First-principles data

YbTiN2 [R-3m]; the free ion's multiplets; free f ion's effective moment at 300 K 4.5 μB